Formula & Space group & System & Method & Remark & Result \\
\hline
TiTeSe & P-3m1 & random substitutional alloy & r2SCAN+rVV10 & - & atomic volume 25.0 Å³ per atom \\
Au$_{2}$HgS$_{2}$ & C2/m & - & r2SCAN+rVV10 & - & ΔE$_{f}$ -0.14 eV/atom \\
3C-SiC & F-43m & B on Si's site next to P on Si's site & DFT (r2SCAN) & - & minimum energy found with respect to the nearest pair for charge 0 and defect–defect distance 4.36 Å 0.16 eV \\
monoclinic zirconium(IV) oxide & - & Ge$_{\mathrm{Zr}}$-C$_{\mathrm{O}}$ complex & hybrid DFT (HSE06) & the host may rearrange around C_O–Ge_Zr(+6); C_O–Ge_Zr(+6) may not be converged & metastable charge-state transition level (+5/+6) referenced to the VBM 2.99 eV; metastable charge-state transition level (+5/+6) under the CBM 2.22 eV \\
BaGe(AsO4)2 & C2/m & (100) surface, ending in O over O and As & DFT (r2SCAN) & - & surface energy σ 0.81 J/m² \\
MgAl2SiN4 & I-42m & Al on Si's site, in the growth that favours it most & r2SCAN with HSE06 band edges & further charges may be stable & energy of defect formation with the Fermi level at the gap centre 0.99 eV \\
Zr$_{2}$Hf$_{2}$C$_{3}$(001) & C2/m & top layer Hf, then C & DFT (r2SCAN) & - & vertical relaxation of surface hafnium (negative towards the centre of the slab) -0.12 Å \\
In$_{2}$AuNa(001) & Cmcm & top layer a half layer of NaAu, then In & DFT (r2SCAN) & - & vacuum work function 3.38 eV \\
Y4Al2O9 & P21/c & neutral O vacancy, site 4e at 0.32 0.72 0.38, O-rich & DFT (r2SCAN) & - & ΔE$_{f}$ 6.07 eV \\
θ-aluminum(III) oxide & - & interstitial hydrogen diffusion, -1 charge state & hybrid DFT (HSE06) & - & E$_{mig}$ along [0 1 0] 1.29 eV \\
BiBa$_{2}$(001) & I4/mmm & top layer Ba, then Bi & r2SCAN+rVV10 & - & vacuum work function 1.74 eV \\
RhSc$_{3}$C$_{4}$(110) & C2/m & top layer C, then Sc, C and Rh & DFT (r2SCAN) & - & surface energy σ 1.56 J/m² \\